Simulation summary

Compound; Space group; Case; Theory; Na–As nearest-neighbour bond length for charge 0 [angstrom]; off-center distance of the Na dopant, charge state 0 [angstrom]; Na–As nearest-neighbour bond length for charge -1 [angstrom]; off-center distance of the Na dopant, charge state -1 [angstrom]; Na–As nearest-neighbour bond length for charge -2 [angstrom]; off-center distance of the Na dopant, charge state -2 [angstrom]
Ga7AlAs8; F-43m; Na_Al defect, alloy with ordered site occupancies; HSE06 hybrid DFT; 2.66; 0.43; 2.62; 0.45; 2.58; 0.05